DFT results

MgAl2SiN4 in I-42m by G0W0 from r2SCAN -> calculated G0W0+SOC direct band gap 5.51 eV, calculated difference between the direct and fundamental band gaps (G0W0+SOC) 0.23 eV
SrHgSiS4 in Ama2 by HSE06 -> calculated direct band gap 3.41 eV, calculated energy gap including spin-orbit interaction 3.07 eV, crystallographic density D_x 4.31 g cm⁻³, energy relative to the most stable decomposition products -16 meV atom⁻¹
Sc2Se3 in Fddd, Na on Sc's site by the study of a defect (r2SCAN, against HSE06's band edges) -> defect formation energy for a midgap Fermi level, minimized over the allowed atomic chemical potentials 0.76 eV, formation energy of the defect on its preferred site (Fermi level at midgap, most favourable chemical potentials) 0.76 eV
inverse trirutile Cr2WO6 in P42/mnm, double counting: following, kelvin: 600, wavelength: 633 by r2SCAN+DMFT at 600 K with no U on the anions -> band gap in the paramagnetic state (DMFT optics) 1.2 eV
Ga15Mo8BO48 in Fmm2 by r2SCANh -> calculated energy gap including spin-orbit interaction 1.95 eV, crystallographic density D_x 5.87 g cm⁻³, energy relative to the most stable decomposition products 115 meV atom⁻¹
CsAsSe3 in P21, neutral selenium vacancy (V_Se) by r²SCAN -> M_tot(with vacancy) − M_tot(pristine) 0.00 μ_B
Pt15TcSe16 in Fmmm by r²SCAN -> compression modulus 110 GPa
LiHfAl6 in Fm-3m, (111) surface by r²SCAN -> surface energy σ 0.96 J m⁻²